First-principles data

At the PET-MAD-S 1.6 (machine-learned potential) level, In4Ga2P3As3 (Pmm2) shows an atomic volume of 25 Å^3/atom. According to HLE16, CaSc2SnO6 (R3) has a computed direct band gap of 4.417 eV.